| Formula | System | Theory | Remark | Reaction energy from the separated reactants to the adsorbed products, with the surface annealed [eV] |
|---|---|---|---|---|
| Ru(0001), with a full layer of H in fcc hollows | reaction HfCp(NMe2)3 → Hf(NMe2)3* + C5H5* (HfCp(NMe2)3 = (cyclopentadienyl)tris(dimethylamido)hafnium), 1.01 nm² cell | rev-vdW-DF2//r²SCAN+rVV10 | not checked against measurements | 0.06 |